Calculated properties

Compound & System & Functional & Result \\
\hline
the second transition state in the aqueous cleavage of the Si-O bond of Si(OH)3-OSiH3 (a cluster model of SiO2) by water & 3 further explicit waters, in pure water, associative path; at this point: 2 H transfers & B3LYP-D4/C-PCM & Si–O distance to the leaving group 1.754 angstrom; imaginary frequency (absolute value) 648 cm⁻¹ \\
transition-state structure for vapor-phase formation of H$_2$ and Si(NH$_2$)$_3$(OCH$_2$CH$_3$) from CH$_3$CH$_2$OH and SiH(NH$_2$)$_3$ & singlet path; second reactant: a molecular model of a hydride on nitride; surface modeled: silicon nitride & ωB97X-D3(BJ) & r_Si–O (forming bond) 1.87 angstrom; Mayer bond order (MBO) of the Si–O bond being formed 0.61 \\